{"compound": "CaSrTi2O6", "space_group": "P4mm", "system": "(001) plane strained biaxially by +3%, remaining dimensions unchanged", "method": "PBE", "energy relative to the unstrained cell [meV/atom]": 22.97, "mean in-plane stress, positive in tension [GPa]": 9.614}
{"compound": "2H-InAs", "system": "under biaxial strain of +2.4% in the (11-20) plane", "method": "r2SCAN+D3(BJ)", "energy relative to the unstrained cell [meV/atom]": 10.34, "mean in-plane stress, positive in tension [GPa]": 2.593}
{"compound": "Na2FBr", "space_group": "Pmmn", "system": "under biaxial strain of -0.8% in the (100) plane", "method": "PBE", "energy relative to the unstrained cell [meV/atom]": 0.579, "mean in-plane stress, positive in tension [GPa]": -0.452}
{"compound": "Ge2SbScSe5", "system": "atomically thin sheet, in-plane strain: -2%, biaxial", "method": "PBEsol", "energy relative to the unstrained cell [meV/atom]": 6.990, "mean in-plane stress, positive in tension [N/m]": -3.748}
{"compound": "NiBi2", "space_group": "C2/m", "system": "-1.6% biaxial strain in the (001) plane", "method": "SevenNet-0 (machine-learned potential)", "energy relative to the unstrained cell [meV/atom]": 2.101, "mean in-plane stress, positive in tension [GPa]": -0.900}
{"compound": "Ni4GeSi3", "space_group": "Pm", "system": "(001) plane strained biaxially by +3%, remaining dimensions unchanged", "method": "GFN1-xTB (tight binding)", "remark": "doubtful: it relaxed to a cell whose proportions differ from the given one's by over 8%", "energy relative to the unstrained cell [meV/atom]": 15.70, "mean in-plane stress, positive in tension [GPa]": 5.382}
{"compound": "Ca2SnO4", "space_group": "Pbam", "system": "-1.5% strain along the [001] axis, no transverse cell relaxation", "method": "rigid-ion Morse (force field)", "energy relative to the unstrained cell [meV/atom]": 2.405, "uniaxial stress, positive in tension [GPa]": -3.949}
{"compound": "Mg5Zn3O8", "space_group": "R3m", "system": "under biaxial strain of +1% in the (0001) plane", "method": "PBE", "energy relative to the unstrained cell [meV/atom]": 1.966, "mean in-plane stress, positive in tension [GPa]": 3.430}
{"compound": "Au3PdSn4", "space_group": "P2/m", "system": "-1% uniaxial strain along [100]", "method": "PET-OMat-S (machine-learned potential)", "energy relative to the unstrained cell [meV/atom]": 0.682, "uniaxial stress, positive in tension [GPa]": -0.969}
{"compound": "YSc2AlN4", "space_group": "Cm", "system": "under biaxial strain of +2% in the (001) plane", "method": "PBEsol", "energy relative to the unstrained cell [meV/atom]": 10.65, "mean in-plane stress, positive in tension [GPa]": 7.312}
{"compound": "Ag3CuI4", "space_group": "P-43m", "system": "under biaxial strain of +0.8% in the (110) plane", "method": "r2SCAN", "remark": "doubtful: it includes the strain energy of another functional's geometry", "energy relative to the unstrained cell [meV/atom]": 1.636}
{"compound": "Mg7ZnO8", "space_group": "P2/m", "system": "[100], [010] shear strain component = +3.6%", "method": "PBEsol", "energy relative to the unstrained cell [meV/atom]": 4.646, "shear stress [GPa]": 4.407}
{"compound": "InAlP2", "space_group": "P-4m2", "system": "under uniaxial strain of -1% in the [001] direction", "method": "PBE", "energy relative to the unstrained cell [meV/atom]": 0.486, "uniaxial stress, positive in tension [GPa]": -0.651}
{"compound": "YCr6Ge6", "space_group": "P6/mmm", "system": "+1% strain along the [0001] axis, no transverse cell relaxation", "method": "PET-OMAD-S (machine-learned potential)", "energy relative to the unstrained cell [meV/atom]": 1.496, "uniaxial stress, positive in tension [GPa]": 3.443}
{"compound": "GeBi2Sb2Se7", "space_group": "P3m1", "system": "[1-100], [0001] shear strain component = +1.5%", "method": "rev-vdW-DF2", "energy relative to the unstrained cell [meV/atom]": 0.558, "shear stress [GPa]": 0.457}
{"compound": "KY2CuS4", "space_group": "Cmcm", "system": "under biaxial strain of -1% in the (001) plane", "method": "PET-OMAD-S+D3(BJ) (machine-learned potential)", "energy relative to the unstrained cell [meV/atom]": 1.608, "mean in-plane stress, positive in tension [GPa]": -1.242}
{"compound": "SrPbHfTiO6", "space_group": "I-4", "system": "under biaxial strain of -2% in the (100) plane", "method": "MACE-MPA-0 (machine-learned potential)", "energy relative to the unstrained cell [meV/atom]": 10.87, "mean in-plane stress, positive in tension [GPa]": -6.798}
{"compound": "SiO2", "space_group": "Pna21", "system": "+1.5% shear strain between [100] and [010]", "method": "non-SCC DFTB (tight binding)", "energy relative to the unstrained cell [meV/atom]": 0.255, "shear stress [GPa]": 0.398}
{"compound": "MnZnS2", "space_group": "Cm", "system": "under biaxial strain of +1% in the (010) plane", "method": "PET-OMat-S (machine-learned potential)", "energy relative to the unstrained cell [meV/atom]": 1.470, "mean in-plane stress, positive in tension [GPa]": 1.090}
{"compound": "ScCo3P2", "space_group": "P6/mmm", "system": "+2.4% shear strain between [1-100] and [0001]", "method": "PET-OMat-S (machine-learned potential)", "energy relative to the unstrained cell [meV/atom]": 1.732, "shear stress [GPa]": 1.812}
{"compound": "SnSi11", "space_group": "R3", "system": "under biaxial strain of +3% in the (0001) plane", "method": "SevenNet-l3i5 (machine-learned potential)", "energy relative to the unstrained cell [meV/atom]": 18.71, "mean in-plane stress, positive in tension [GPa]": 4.447}
{"compound": "HfMo5CN5", "space_group": "P3m1", "system": "-1.5% biaxial strain in the (0001) plane", "method": "PET-MAD-S 1.6 (machine-learned potential)", "energy relative to the unstrained cell [meV/atom]": 6.851, "mean in-plane stress, positive in tension [GPa]": -7.220}
{"compound": "Nb8AsP7", "space_group": "C2", "system": "(001) plane strained biaxially by +1.5%, remaining dimensions unchanged", "method": "PET-MAD-S 1.6 (machine-learned potential)", "energy relative to the unstrained cell [meV/atom]": 9.095, "mean in-plane stress, positive in tension [GPa]": 5.872}
{"compound": "FePt2Ni5", "space_group": "P4/mmm", "system": "under biaxial strain of +0.75% in the (001) plane", "method": "PET-OMat-S (machine-learned potential)", "energy relative to the unstrained cell [meV/atom]": 0.992, "mean in-plane stress, positive in tension [GPa]": 1.715}